First-principles data

Compound & System & Theory & Remark & Result \\
\hline
tetragonal P42/nmc Hf₀.₅Zr₀.₅O₂ (100) film sandwiched between Mo(110) electrodes under short-circuit conditions & 8 cation planes thick, ordered alloy, clamped to the polar phase's lattice, pseudocubic indices, fourfold axis in the plane along the polar phase's long axis, bcc Mo strained to fit the film, abrupt single-domain model & PBEsol with a finer k-mesh on r²SCAN+rVV10 geometries & the same calculation in HSE06 missed its lab check & (φ_n,top + φ_n,bottom)/2 0.95 eV; (Φ_p,top + Φ_p,bottom)/2 3.25 eV \\
tetragonal P42/nmc ZrO₂ (100) film sandwiched between W(110) electrodes under short-circuit conditions & 8 cation planes thick, clamped to the polar phase's lattice, pseudocubic indices, fourfold axis in the plane along the polar phase's long axis, bcc W strained to fit the film, abrupt single-domain model & r²SCAN+rVV10 & the same calculation in HSE06 missed its lab check & (φ_n,top + φ_n,bottom)/2 0.91 eV; (Φ_p,top + Φ_p,bottom)/2 3.74 eV \\
ferroelectric o-phase (Pca21) Hf₀.₅Zr₀.₅O₂ (001) layer between two grounded Ti-terminated TiN (111) contacts & 8 cation planes thick, ordered alloy, rock-salt TiN strained to fit the film, abrupt single-domain model, polarization counted from cubic fluorite, with 1/6 O removed for each outermost cation at its top interface, polarized toward the top interface & TASK on r²SCAN+rVV10 geometries & the same calculation in HSE06 missed its lab check; a band edge is near the Fermi level in r2SCAN+rVV10, so carriers may spill into the film & φ_Bn at the interface where P points from the electrode into the film 1.06 eV; electron SBH at the interface on the head side of the polarization vector 0.30 eV; hole Schottky barrier height with polarization pointing away from the interface 4.26 eV; p-type SBH (polarization into the interface) 5.02 eV \\
parallel-plate capacitor of wurtzite-type AlN(0001) with both Cu(110) plates grounded & 8 cation layers thick, fcc Cu strained to match the film, abrupt interfaces, single domain & HSE06 band edges on the r²SCAN+rVV10 line-up & this method missed its lab check & φ_Bn at the interface where P points from the electrode into the film 3.86 eV; electron SBH at the interface on the head side of the polarization vector 2.67 eV; hole Schottky barrier height with polarization pointing away from the interface 1.78 eV; p-type SBH (polarization into the interface) 2.97 eV \\
parallel-plate capacitor of wurtzite-type Al₀.₆₇Sc₀.₃₃N(0001) with both Pt(111) plates grounded & single-domain ordered-alloy slab with 12 cation planes, minority cations forming zigzag chains, fcc platinum strained to fit the slab, atomically abrupt interfaces & TASK on r²SCAN+rVV10 geometries & the same calculation in HSE06 missed its lab check & φ_Bn at the interface where P points from the electrode into the film 2.34 eV; electron SBH at the interface on the head side of the polarization vector 2.69 eV; hole Schottky barrier height with polarization pointing away from the interface 1.62 eV; p-type SBH (polarization into the interface) 1.27 eV \\
FE KNbO₃ (tetragonal, P4mm, (001) orientation) contacted on both sides by TiC(001) electrodes shorted together & 16 cation planes thick, ending in NbO2 below and KO above, rock-salt TiC strained to fit the film, abrupt single-domain model, polarized away from the top interface & PBEsol with a finer k-mesh on r²SCAN+rVV10 geometries & the same calculation in HSE06 missed its lab check; the electrode is strained by up to 8.1%; sensitive to the k-mesh; carriers spilled into the film in r2SCAN+rVV10, so barriers and fields reflect a pinned band edge, not the interface & φ_Bn at the interface where P points from the electrode into the film 0.13 eV; electron SBH at the interface on the head side of the polarization vector -0.36 eV; hole Schottky barrier height with polarization pointing away from the interface 1.41 eV; p-type SBH (polarization into the interface) 1.89 eV \\
parallel-plate capacitor of wurtzite-type GaN(0001) with both Mo(110) plates grounded & monodomain ferroelectric 8 cation layers thick, bcc Mo strained to be commensurate with it, sharp interfaces & LDA on r²SCAN+rVV10 geometries & the same calculation in HSE06 missed its lab check; a band edge is near the Fermi level in r2SCAN+rVV10, so carriers may spill into the film; in GaN, electron barriers came out too high and hole barriers too low & φ_Bn at the interface where P points from the electrode into the film 0.09 eV; electron SBH at the interface on the head side of the polarization vector 1.15 eV; hole Schottky barrier height with polarization pointing away from the interface 1.86 eV; p-type SBH (polarization into the interface) 0.80 eV \\
zero-bias MIM junction of FE Hf₀.₅Zr₀.₅O₂(111) (Pca2_1) with Ru(0001) on both sides & 6 cation planes thick, ordered alloy, hcp Ru strained to fit the film, abrupt single-domain model, polarization counted from cubic fluorite, with 1 O added for each outermost cation at its top interface, polarized toward the top interface & PBEsol on r²SCAN+rVV10 geometries & the same calculation in HSE06 missed its lab check & φ_Bn at the interface where P points from the electrode into the film 1.62 eV; electron SBH at the interface on the head side of the polarization vector 2.28 eV; hole Schottky barrier height with polarization pointing away from the interface 2.41 eV; p-type SBH (polarization into the interface) 1.75 eV \\
zero-bias MIM junction of FE Hf₀.₅Zr₀.₅O₂(001) (Pca2_1) with W(110) on both sides & 8 cation planes thick, ordered alloy, bcc W strained to fit the film, abrupt single-domain model, polarization counted from cubic fluorite, with 1/2 O removed and 1/2 F added for each outermost cation at its top interface, polarized toward the top interface & RPBE on r²SCAN+rVV10 geometries & the same calculation in HSE06 missed its lab check & φ_Bn at the interface where P points from the electrode into the film 1.45 eV; electron SBH at the interface on the head side of the polarization vector 1.55 eV; hole Schottky barrier height with polarization pointing away from the interface 2.71 eV; p-type SBH (polarization into the interface) 2.61 eV \\
MFM capacitor at 0 V (ferroelectric: Pca21 Hf₀.₅Zr₀.₅O₂ (001), both electrodes: Si-terminated CoSi₂ (001)) & 16 cation planes across the film, ordered alloy configuration, misfit taken up by straining the fluorite-type CoSi₂, abrupt single-domain approximation, P measured from cubic fluorite & PBEsol with a finer k-mesh on r²SCAN+rVV10 geometries & the same calculation in HSE06 missed its lab check; the electrode is strained by up to 5.1% & φ_Bn at the interface where P points from the electrode into the film 1.28 eV; electron SBH at the interface on the head side of the polarization vector 1.27 eV; hole Schottky barrier height with polarization pointing away from the interface 2.74 eV; p-type SBH (polarization into the interface) 2.75 eV \\
a shorted capacitor of tetragonal (P4mm) BaTiO3 (001) between Pt(001) electrodes & 17 cation planes thick, ending in BaO, at -1% biaxial strain, fcc Pt strained to fit the film, abrupt single-domain model & TASK on r²SCAN+rVV10 geometries & the same calculation in HSE06 missed its lab check & φ_Bn at the interface where P points from the electrode into the film 0.65 eV; electron SBH at the interface on the head side of the polarization vector 1.16 eV; hole Schottky barrier height with polarization pointing away from the interface 2.01 eV; p-type SBH (polarization into the interface) 1.51 eV \\
short-circuited metal-ferroelectric-metal capacitor with (001)-oriented Pca21 Hf₀.₅Zr₀.₅O₂ and VN(110) electrodes & 8 cation planes thick, ordered alloy, rock-salt VN strained to fit the film, single domain, polarization counted from cubic fluorite & RPBE on r²SCAN+rVV10 geometries & the same calculation in HSE06 missed its lab check; the electrode is strained by up to 6.4%; an electrode reconstructed; an interface reacted & φ_Bn at the interface where P points from the electrode into the film 1.73 eV; electron SBH at the interface on the head side of the polarization vector 1.45 eV; hole Schottky barrier height with polarization pointing away from the interface 2.44 eV; p-type SBH (polarization into the interface) 2.72 eV \\
T-phase (P4mm) BaTiO₃ (001) layer between two grounded Ag (001) contacts & 16 cation layers, TiO₂-terminated bottom and BaO-terminated top, fcc Ag strained to match the film, abrupt interfaces, single domain, polarization up after spontaneous reversal from down & RPBE on r²SCAN+rVV10 geometries & the same calculation in HSE06 missed its lab check; carriers spilled into the film in r2SCAN+rVV10, so barriers and fields reflect a pinned band edge, not the interface & φ_Bn at the interface where P points from the electrode into the film -0.11 eV; electron SBH at the interface on the head side of the polarization vector -0.09 eV; hole Schottky barrier height with polarization pointing away from the interface 2.02 eV; p-type SBH (polarization into the interface) 2.00 eV \\
short-circuited TiC(111)/GaN(0001)/TiC(111) capacitor with a wurtzite film and Ti-terminated electrodes & 8 cation monolayers, single-domain state, abrupt contacts to rs-TiC strained onto the film & r²SCAN+rVV10 & the same calculation in HSE06 missed its lab check; a band edge is near the Fermi level in r2SCAN+rVV10, so carriers may spill into the film; in GaN, electron barriers came out too high and hole barriers too low & φ_Bn at the interface where P points from the electrode into the film 0.00 eV; electron SBH at the interface on the head side of the polarization vector 0.94 eV; hole Schottky barrier height with polarization pointing away from the interface 2.31 eV; p-type SBH (polarization into the interface) 1.37 eV \\
a shorted capacitor of tetragonal (P4mm) PbTiO3 (001) between Pt(001) electrodes & 17 cation planes thick, ending in TiO2, at -3% biaxial strain, fcc Pt strained to fit the film, abrupt single-domain model & HSE06 band edges on the r²SCAN+rVV10 line-up & this method missed its lab check & φ_Bn at the interface where P points from the electrode into the film 1.92 eV; electron SBH at the interface on the head side of the polarization vector 2.12 eV; hole Schottky barrier height with polarization pointing away from the interface 1.11 eV; p-type SBH (polarization into the interface) 0.91 eV \\
short-circuited RuO₂(100)/AlN(0001)/RuO₂(100) capacitor with a wurtzite film and O-terminated electrodes & film thickness 8 cation planes, misfit strain taken up by rutile RuO₂, no domain walls & r²SCAN+rVV10 & the same calculation in HSE06 missed its lab check; an electrode reconstructed; an interface reacted & φ_Bn at the interface where P points from the electrode into the film 3.76 eV; electron SBH at the interface on the head side of the polarization vector 2.29 eV; hole Schottky barrier height with polarization pointing away from the interface 1.13 eV; p-type SBH (polarization into the interface) 2.60 eV \\
BaTiO₃(001) thin-film capacitor (polar tetragonal P4mm phase) with Ni-terminated NiAl(001) electrodes at zero bias (short circuit) & 16 cation planes thick, ending in TiO2 below and BaO above, CsCl-type NiAl strained to fit the film, abrupt single-domain model, polarized toward the top interface & HSE06 band edges on the r²SCAN+rVV10 line-up & this method missed its lab check; a band edge is near the Fermi level in r2SCAN+rVV10, so carriers may spill into the film & φ_Bn at the interface where P points from the electrode into the film 0.67 eV; electron SBH at the interface on the head side of the polarization vector 0.64 eV; hole Schottky barrier height with polarization pointing away from the interface 2.66 eV; p-type SBH (polarization into the interface) 2.69 eV \\
(001)-oriented SrRuO₃/P4mm-BaTiO₃/SrRuO₃ heterostructure with SrO-terminated electrodes under short-circuit boundary conditions & single-domain TiO₂-terminated slab, 21 cation layers thick, cubic perovskite SrRuO₃ constrained to the slab's in-plane lattice, abrupt contacts & spin-polarized r²SCAN+rVV10 on geometries relaxed without spin & the same calculation in HSE06 missed its lab check & φ_Bn at the interface where P points from the electrode into the film 1.13 eV; electron SBH at the interface on the head side of the polarization vector 0.26 eV; hole Schottky barrier height with polarization pointing away from the interface 1.08 eV; p-type SBH (polarization into the interface) 1.95 eV \\
FE BaTiO₃ (tetragonal, P4mm, (001) orientation) contacted on both sides by VN(001) electrodes shorted together & 17 cation planes thick, ending in BaO, rock-salt VN strained to fit the film, abrupt single-domain model & RPBE on r²SCAN+rVV10 geometries & the same calculation in HSE06 missed its lab check; carriers spilled into the film in r2SCAN+rVV10, so barriers and fields reflect a pinned band edge, not the interface & φ_Bn at the interface where P points from the electrode into the film -0.42 eV; electron SBH at the interface on the head side of the polarization vector 0.05 eV; hole Schottky barrier height with polarization pointing away from the interface 2.34 eV; p-type SBH (polarization into the interface) 1.87 eV \\